| formula | system | method | remark | result |
|---|---|---|---|---|
| amorphous InGaZnO<sub>4</sub> cooled from the melt at 270 K/ps | Ga atom (neighbours O at 1.86, 1.87, 1.88 and 1.89 Å; nearest metal Ga at 3.10 Å; 4.35 Å from the defect) at an O vacancy holding one H (charge 0; as H on metal; the missing O was bonded to 2 In and 1 Ga; nearest metals In at 2.0 Å, Zn at 2.2 Å, Zn at 2.6 Å, Zn at 2.7 Å and Ga at 2.9 Å) | r²SCAN | a learned potential made the glass; it may ionize in a larger cell | net s spin on the atom (in its PAW sphere) 0.002 electrons; net p spin on the atom (in its PAW sphere) 0.001 electrons; net d spin on the atom (in its PAW sphere) 0.000 electrons |
| amorphous oxide with a metal composition of In:Ga:Zn = 1:4:1 | Ga atom (neighbours O at 1.82, 1.86, 1.88 and 1.88 Å; nearest metal Ga at 2.82 Å; 4.3 Å from the defect) at an O vacancy (charge +1; the missing O was bonded to 1 In and 3 Ga; nearest metals Ga at 1.8 Å, Ga at 2.1 Å, Ga at 2.5 Å, In at 2.5 Å and Ga at 3.2 Å) | HSE06 on r²SCAN geometries | a learned potential made the glass; this form is never the stable one in HSE06 | net s spin on the atom (in its PAW sphere) 0.001 electrons; net p spin on the atom (in its PAW sphere) 0.001 electrons; net d spin on the atom (in its PAW sphere) 0.000 electrons |
| amorphous form of Ga<sub>2</sub>O<sub>3</sub> | O atom (neighbours Ga at 1.88 Å (which has 5 O), Ga at 1.91 Å (3 O), Ga at 2.02 Å (5 O); 2.14 Å from the defect) at an O vacancy (charge +1; the missing O was bonded to 3 Ga; nearest metals Ga at 1.7 Å, Ga at 2.1 Å, Ga at 2.4 Å, Ga at 2.6 Å and Ga at 3.3 Å) | LAK on r²SCAN geometries | a learned potential made the glass; this form is never the stable one in HSE06 | net s spin on the atom (in its PAW sphere) 0.006 electrons; net p spin on the atom (in its PAW sphere) 0.068 electrons |
| amorphous gallium zinc oxide with an atomic Ga:Zn ratio of 1:2 | O atom (neighbours Zn at 1.92 Å (which has 4 O), Zn at 1.97 Å (4 O), Zn at 1.97 Å (4 O); 2.54 Å from the defect) at interstitial H (charge 0; as H on metal; nearest metals Zn at 1.8 Å, Zn at 1.8 Å, Zn at 2.0 Å, Zn at 2.6 Å and Ga at 2.8 Å) | r²SCAN | a learned potential made the glass; the structure isn't a minimum in HSE06; this form is never the stable one in HSE06 | net s spin on the atom (in its PAW sphere) 0.003 electrons; net p spin on the atom (in its PAW sphere) 0.138 electrons |
| amorphous indium gallium oxide with an atomic In:Ga ratio of 1:5 | Ga atom (neighbours O at 1.88, 1.93, 1.93, 1.97 and 2.10 Å; nearest metal In at 3.11 Å; 7.08 Å from the defect) at an O vacancy holding one H (charge 0; as H on metal; the missing O was bonded to 3 Ga; nearest metals Ga at 1.8 Å, Ga at 1.8 Å, Ga at 2.4 Å, Ga at 3.4 Å and Ga at 3.5 Å) | HSE06 on r²SCAN geometries | a learned potential made the glass; this form is never the stable one in HSE06 | net s spin on the atom (in its PAW sphere) 0.001 electrons; net p spin on the atom (in its PAW sphere) 0.001 electrons; net d spin on the atom (in its PAW sphere) 0.001 electrons |
| amorphous gallium zinc oxide with an atomic Ga:Zn ratio of 1:1 | O atom (neighbours Ga at 1.82 Å (which has 3 O), Ga at 1.88 Å (4 O), Zn at 2.03 Å (3 O); 2.59 Å from the defect) at an O vacancy (charge +1; the missing O was bonded to 2 Ga and 2 Zn; nearest metals Ga at 1.9 Å, Zn at 1.9 Å, Zn at 2.5 Å, Zn at 3.0 Å and Ga at 3.1 Å) | HSE06 on r²SCAN geometries | a learned potential made the glass; this form is never the stable one in HSE06 | net s spin on the atom (in its PAW sphere) 0.011 electrons; net p spin on the atom (in its PAW sphere) 0.075 electrons |